First-principles data

Q: What does PBEsol give for the In primary knock-on atom in InP strained by −2.5%?
A: The pair relaxation volume is -14.6 Å3.